Computed values

ordered Hf0.25Zr0.5Ti0.25O2 [C222]
functional: WC
mean electron effective mass: 0.78 electron masses